triclinic K2Ni(H2P2O7)2·2H2O (space group P-1) by r2SCAN+U -> electric field gradient (EFG) V_zz at potassium nuclei -1.90 ×10²¹ V/m², potassium electric field gradient (EFG) asymmetry parameter 0.39, magnitude of the K quadrupole coupling constant 2.78 MHz, highest K NQR frequency 1.42 MHz, electric field gradient (EFG) V_zz at nickel nuclei -0.94 ×10²¹ V/m², nickel electric field gradient (EFG) asymmetry parameter 0.71
Ti2ZnO (space group Cmcm) by r2SCAN meta-GGA -> electric field gradient (EFG) V_zz at zinc nuclei 5.10 ×10²¹ V/m², zinc electric field gradient (EFG) asymmetry parameter 0.16, magnitude of the Zn quadrupole coupling constant 15.0 MHz, highest Zn NQR frequency 4.49 MHz, electric field gradient (EFG) V_zz at oxygen nuclei -1.50 ×10²¹ V/m², oxygen electric field gradient (EFG) asymmetry parameter 0.55
rhombohedral YPdCuZn (space group R3m) by r2SCAN meta-GGA -> electric field gradient (EFG) V_zz at copper nuclei 5.70 ×10²¹ V/m², copper electric field gradient (EFG) asymmetry parameter 0.00, magnitude of the Cu quadrupole coupling constant 30.3 MHz, highest Cu NQR frequency 15.2 MHz, electric field gradient (EFG) V_zz at zinc nuclei 7.15 ×10²¹ V/m², zinc electric field gradient (EFG) asymmetry parameter 0.00
monoclinic RuTa2(P2O7)3 (space group P21/c) by r2SCAN meta-GGA -> electric field gradient (EFG) V_zz at ruthenium nuclei 3.50 ×10²¹ V/m², ruthenium electric field gradient (EFG) asymmetry parameter 0.49, magnitude of the Ru quadrupole coupling constant 38.9 MHz, highest Ru NQR frequency 11.2 MHz, electric field gradient (EFG) V_zz at tantalum nuclei -4.92 ×10²¹ V/m², tantalum electric field gradient (EFG) asymmetry parameter 0.88
monoclinic NaInCl2F2 (space group P2/c) by r2SCAN meta-GGA -> electric field gradient (EFG) V_zz at fluorine nuclei 9.63 ×10²¹ V/m², fluorine electric field gradient (EFG) asymmetry parameter 0.25
tetragonal Fe4CuZn4 (space group I4/mmm) by r2SCAN meta-GGA -> electric field gradient (EFG) V_zz at zinc nuclei -2.08 ×10²¹ V/m², zinc electric field gradient (EFG) asymmetry parameter 0.24, magnitude of the Zn quadrupole coupling constant 6.15 MHz, highest Zn NQR frequency 1.82 MHz
rhombohedral PaTi6Sn4 (space group R-3m) by r2SCAN meta-GGA -> electric field gradient (EFG) V_zz at titanium nuclei -2.81 ×10²¹ V/m², titanium electric field gradient (EFG) asymmetry parameter 0.21, magnitude of the Ti quadrupole coupling constant 16.8 MHz, highest Ti NQR frequency 3.58 MHz
BaIn5 (space group Cmmm) by r2SCAN meta-GGA -> electric field gradient (EFG) V_zz at barium nuclei -2.12 ×10²¹ V/m², barium electric field gradient (EFG) asymmetry parameter 0.70, magnitude of the Ba quadrupole coupling constant 12.1 MHz, highest Ba NQR frequency 6.53 MHz